Calculated properties

r2SCAN+rVV10 predicts that CeLa₂Cs₂S₆ (space group C2/m) has a Cs phonon band center of 57 1/cm, a La phonon band center of 110 1/cm, a Ce phonon band center of 130 1/cm and a S phonon band center of 199 1/cm.